When Sr<sub>2</sub>RhGa [R3m] is calculated with r2SCAN, the mean atomic volume is 33.0 Å³ per atom.
We ran LAK on SrTiPt<sub>2</sub>Ga [I-4m2] (biaxial ε<sub>∥</sub> = -0.5%, (001) plane) and found that its mean atomic volume is 20.7 Å³ per atom.
When Ba2GeS2Se2 [P21/m] is calculated with r2SCAN, the static dielectric constant κ is 12.1.
When BaAuSi [P-6m2] is calculated with PBEsol, the formation energy from the elements is -0.62 eV atom⁻¹.